With DFT-r2SCAN, we obtain for Ag15Al4Sn (P4/mmm, no. 123) an electrons per atom (filled shells, Sn 5p) of 3.1 and a band centre from the Fermi level (filled shells, Sn 5p) of -3.31 eV.
With r²SCAN+rVV10, we obtain for Sb2Po2Se (R-3m) an electrons per atom (filled shells, Se 4p) of 4.5 and a band centre from the Fermi level (filled shells, Se 4p) of -3.18 eV.
Calculations on Pd6Ge2Si (P-62m) with DFT-r2SCAN yield an electrons per atom (filled shells, Si 3p) of 2.7 and a band centre from the Fermi level (filled shells, Si 3p) of -4.65 eV.
With DFT-r2SCAN, we obtain for S8ScZr4 (R-3m, no. 166) an electrons per atom (filled shells, Sc 3d) of 1.8, an electrons per atom (filled shells, Zr 4d) of 2.8, an electrons per atom (filled shells, S 3p) of 4.6 and a band centre from the Fermi level (filled shells, S 3p) of -4.17 eV.